DFT results

amorphous Si<sub>2</sub>N<sub>2</sub>O surface with 1.7 NH<sub>2</sub>/nm², 3.4 OH/nm² and 3.4 NH/nm², etch step (*NH)(*O)SiF2 + H2O(g) → (*NH)SiF2(OH) + *OH (H2O breaking the Si-O back bond; once the site has reacted with 1 HF), at the Si that starts bonded to F at 1.58, F at 1.60, O at 1.62 and N at 1.68 Å, whose 1.62 Å bond breaks, 1.18 nm² cell
functional: r²SCAN+rVV10
remark: one patch of a glass that a learned potential made; one site of one small amorphous model; the surface is metastable, as it has a lower form
net charge on the reacting H atom at the transition state from Hirshfeld population analysis: 0.12 e